Calculated properties

## Ti₅AuGa₄ (#123), 197Au Mössbauer effect
r²SCAN results
quadrupole splitting (QS) at the Au site: -1.92 mm/s
Au-site Vzz: -18.1 ×10²¹ V/m²
EFG asymmetry parameter η at the Au site: 0.04

## AgAu4Zn3 (I4/mmm), 197Au Mössbauer spectrum
r²SCAN results
quadrupole splitting (QS) at the Au site: 0.75 mm/s
Au-site Vzz: 6.21 ×10²¹ V/m²
EFG asymmetry parameter η at the Au site: 0.93